DFT results

WC run on MgMnMo2O8 (space group P2), 1 + 1 superlattice (remark: doubtful: it includes the strain energy of another functional's geometry) finished: formation energy = -2.10 eV per atom
PBEsol+D3(BJ) run on BaSrCd2Bi2H2 (space group P4mm), 1 + 1 superlattice finished: formation energy = -0.60 eV per atom
MS-PBEl run on MgFePd2 (space group Pmmm) (remark: not the ground state; doubtful: it includes the strain energy of another functional's geometry) finished: formation energy = -0.39 eV per atom
HSE06 hybrid DFT run on LaRuIrAsSi (space group P4mm), 1 + 1 superlattice (remark: doubtful: it includes the strain energy of another functional's geometry) finished: formation energy = -1.05 eV per atom
MS0 run on GaVO4 (space group I-4) (remark: doubtful: it includes the strain energy of another functional's geometry) finished: formation energy = -2.25 eV per atom
OFR2 run on Mo3Cd (space group Pm-3n) (remark: doubtful: it includes the strain energy of another functional's geometry) finished: formation energy = 0.34 eV per atom
mBEEF run on Cr4BC (space group P4/nbm), 1 + 1 superlattice (remark: doubtful: it includes the strain energy of another functional's geometry) finished: formation energy = 0.08 eV per atom
HSE06 hybrid DFT run on In2S (space group Cmcm) (remark: doubtful: it includes the strain energy of another functional's geometry) finished: formation energy = -0.31 eV per atom
HSE06 hybrid DFT run on LiNbRuPb (space group F-43m) finished: formation energy = -0.25 eV per atom
MACE-MPA-0 (machine-learned potential) run on Ta3Sb (space group Pm-3n) finished: formation energy = -0.09 eV per atom
DFT (PBEsol) run on AgPN2 (space group I-42d) (remark: doubtful: two programs disagree under PBEsol) finished: formation energy = -0.19 eV per atom
r2SCAN meta-GGA run on Co4Pt2Al3Ga3 (space group Pmmm), 1 + 1 superlattice finished: formation energy = -0.50 eV per atom